DFT results

Compound  Space group  System  Method  Remark  Substitution energy E<sub>sub</sub> [eV]
CaC<sub>2</sub>-III  -  Si replacing C (4-fold site), site fraction 1/48  r²SCAN  -  2.55
Na2UTeO7  Ama2  Ca substituting for Na (8-fold site), 1 in 8  r²SCAN  doubtful: it includes the strain energy of another functional's geometry  -2.80
ZrPtSe<sub>2</sub>Te<sub>2</sub>  P3m1, no. 156  As replacing Se (next to 3 Zr), site fraction 1/8  PET-OMat-S (machine-learned potential)  doubtful: it includes the strain energy of another functional's geometry  1.39
PtTe  R-3m, no. 166  Be replacing Pt, site fraction 1/14  rVV10  -  1.30
rhombohedral CdSnO<sub>3</sub>  -  Al replacing Cd, site fraction 1/8  HSE06  doubtful: it includes the strain energy of another functional's geometry  -2.07
zinc-blende BeSe  F-43m  Si substituting for Be, 1 in 27  r²SCAN  -  4.48
Y<sub>2</sub>AgNi<sub>3</sub>Ge<sub>4</sub>  C222, no. 21  Zn replacing Ge (site 2 of 3), site fraction 1/12  r²SCAN  doubtful: it includes the strain energy of another functional's geometry  0.34
laitakarite (Bi<sub>4</sub>Se<sub>3</sub>)  -  C replacing Se (3-fold site), site fraction 1/12  HSE06+D3(BJ)  doubtful: it includes the strain energy of another functional's geometry  4.88
Ni<sub>3</sub>Si<sub>4</sub>  R-3m, no. 166  Ge replacing Si (6-fold site), site fraction 1/16  PBEsol  -  0.28
ZrTiSe<sub>3</sub>Te  Pm, no. 6  Sb replacing Te (next to 2 Ti and 1 Zr), site fraction 1/4  SevenNet-0 (machine-learned potential)  doubtful: it includes the strain energy of another functional's geometry  0.95
ZrZnInAl  Pmmm, no. 47  Li replacing Zn, site fraction 1/8  PBEsol  -  -0.03
Zr<sub>3</sub>GeO<sub>8</sub>  I-42m, no. 121  Cu replacing Zr (4-fold site), site fraction 1/12  r²SCAN  doubtful: the cell isn't fully relaxed  12.08
AgCuSb  P4/nmm, no. 129  Pb replacing Sb, site fraction 1/8  PET-MAD-S 1.6 (machine-learned potential)  -  0.24
1T-PtTe<sub>2</sub>  -  Zn replacing Pt, site fraction 1/9  r²SCAN  -  0.98
chalcopyrite AgInTe<sub>2</sub>  -  Lu replacing In, site fraction 1/8  r²SCAN  -  -1.79
CdI<sub>2</sub>  P-3m1, no. 164  Zn replacing Cd (site 3 of 3), site fraction 1/12  r2SCAN+D3(BJ)  -  0.49